Simulation summary

1. vanadium oxide V2O5 in C2/m, #12, niobium atom occupying a vanadium lattice site (Nb(V)): r²SCAN+rVV10, against HSE06's band edges donor transition level below the conduction band minimum 2.42 eV, trap depth of the deepest defect level, relative to the nearest band edge 0.72 eV
2. CrSiTe3 in R-3, #148, scheme: MBD-FI, parts: layers: HSE06+MBD-FI (on r²SCAN+rVV10's structures) HSE06 exfoliation energy per unit area with many-body dispersion (MBD-FI) 15.82 meV/Å²